Computed values

ZrAl (Cmcm, No. 63), site-exchange disorder, long-range order parameter 0.00, where 1 is ordered and 0 random; PBEsol (remark: the lattice partly rebuilt itself on relaxing; a cell changed shape, which a film might not allow); shortest distance from Al to the nearest Al: 2.48 Å; shortest distance from Al to the nearest Zr: 2.65 Å; shortest distance from Zr to the nearest Zr: 2.69 Å
amorphous Ru36Al24N40, melt-quenched; PBEsol (remark: some light atoms bonded to each other; its elements have begun to separate, so it may depend on the cell's size; a learned potential made the glass); shortest distance from Al to the nearest Al: 2.53 Å; shortest distance from Al to the nearest Ru: 2.34 Å; shortest distance from Al to the nearest N: 1.77 Å; shortest distance from Ru to the nearest Ru: 2.25 Å; shortest distance from Ru to the nearest N: 1.83 Å; shortest distance from N to the nearest N: 1.35 Å